PET-OMat-S (machine-learned potential) gives the Cd_Gd defect in GdO₄Ta (space group P2/c) (1 in 4) a substitution energy of 7.73 eV. PBEsol+U gives the (100) surface of KLiO₂Zn (space group C2/m) (9.3 Å film) a calculated band gap of 1.93 eV. DFT-r2SCAN predicts that the Cᵢ⁰ defect in Ag₂Al₆Ga (space group C2/m) (27-atom cell) has a largest shift of a host atom of 0.259 Å. SCAN+rVV10 gives I substituting for Te in La2AsTe (space group R3m) (1 in 13) a density of states within about 0.4 eV of the Fermi level of 0.497 states/eV per atom. DFT-HSE06 gives the Ag_Rh defect (9-fold site) in Al₅Rh₂ (space group P6₃/mmc) (1 in 8) a density of states within about 0.4 eV of the Fermi level of 0.214 states/eV per atom. BEEF-vdW gives weberite-type Ag₂F₇InMg a calculated widest gap near the Fermi level of 1.722 eV and a calculated gap between filled and empty levels of 1.722 eV. DFT-HSE06 predicts that Mg2RhAu (space group P4/mmm) has a density of states within about 0.4 eV of the Fermi level of 0.226 states/eV per atom. DFT-PBEsol predicts that the Nᵢ⁰ defect in Al₄Ga₂N₅P (space group P3m1) (36-atom cell, from the pure elements) has a defect formation energy of -0.83 eV. PET-OMat-S (machine-learned potential) predicts that the (101̄1) surface of CuNi (space group R3̄m) (4.3 Å film) has a surface energy of 1.91 J/m². DFT-r2SCAN gives the F_O defect (next to 2 Cr, 1 Sc and 1 Zn) in CrO₄ScZn (space group Imma) (1 in 16) (remark: doubtful) a net spin moment of the cell of 0.009 μB and a largest spin moment on one atom of 3.133 μB. DFT-HSE06 gives the Pb_Ga defect in Al₂As₅B₂Ga (space group R3m) (1 in 4) (remark: doubtful) a net spin moment of the cell of 0.000 μB and a largest spin moment on one atom of 0.000 μB. optB88-vdW gives Ge₂Ni₅Ru₂Si₂ (space group P3m1) a density of states within about 0.4 eV of the Fermi level of 0.579 states/eV per atom. DFT-PBEsol predicts that the (100) surface of Ag3CuIn (space group Pnma) (10.5 Å film) has a density of states within about 0.2 eV of the Fermi level of 0.318 states/eV per atom. DFT-PBEsol predicts that Bi₈EuMg₄Sr₃ (space group Amm2) has a volume of 30.3 Å³ per atom. rVV10 predicts that the Sb_Te defect (site 3 of 3) in MoSeTe₃Zr (space group P3m1) (1 in 12) has a density of states within about 0.4 eV of the Fermi level of 0.513 states/eV per atom. CHGNet 0.3.0 (machine-learned potential) gives Mn₂O₆Pb (space group P3̄1m) (remark: not the ground state) an elastic constant C44 of 50.07 GPa, a Poisson's ratio (Hill average) of 0.329, a longitudinal speed of sound in a polycrystal of 5.325 km/s, a transverse speed of sound in a polycrystal of 2.687 km/s and an elastic Debye temperature of 398.4 K.